Calculations on Cs₂GeO₂Se (No. 2) with r2SCAN+rVV10 yield a bulk modulus of 21 GPa.